Simulation summary

[DFT-r2SCAN] monoclinic ordered In0.125Al0.875N in Cm, v_Al^{0} (site 4 of 5), 32-atom cell: average outward breathing displacement of the defect's nearest neighbours = 0.214 Å, maximum host-atom displacement = 0.267 Å